First-principles data

diamond-cubic Ge in Fd-3m, Cu on Ge's site, at the measured lattice, charge -2, spin 1/2, about Cs symmetry, nucleus: Ge with 4 Ge at 2.45 Å, 4.09 Å from the atom with the most spin, mean of 3 alike | HSE06 (remark: probably depends on the cell's size; sensitive to the k-mesh; the isotropic part lacks core polarization) | principal ⁷³Ge hyperfine value (smallest in size): -3.32 MHz | principal ⁷³Ge hyperfine value (middle in size): -3.45 MHz | principal ⁷³Ge hyperfine value (largest in size): -7.00 MHz